r2SCAN+rVV10 predicts that MgBe₂Cl₆ (magnesium beryllium chloride) [P-1] has a density of 2.31 g/cm³, an energy above competing phases of 59 meV/atom and a cohesive energy of 3.76 eV/atom.
r2SCAN+rVV10, from the Fermi surface predicts that Au3Zn [Cmce] has a mean plasma frequency of 4.79 eV.
r2SCAN predicts that HfSSi [P4/nmm] has a phonon-limited resistivity at 300 K along the best direction in r2SCAN of 12.13 μΩ cm, a ratio of the highest to the lowest resistivity by direction in r2SCAN of 6.68, a phonon-limited resistivity at 77 K by Ziman's formula in r2SCAN of 1.62 μΩ cm, a rise of the phonon-limited resistivity with temperature at 300 K in r2SCAN of 0.411 % per K, a Drude lifetime of the electrons at 300 K in r2SCAN of 37.3 fs and a plasma energy in r2SCAN of 2.78 eV.
r2SCAN+rVV10 gives LiTiCoSi (lithium titanium cobalt silicide) [F-43m] an energy of formation of -0.6 eV per atom.